First-principles data

crystal; space group; method; K_0 [GPa]
trigonal Al1 N3 Sc1 Y1; P3m1; LAK; 204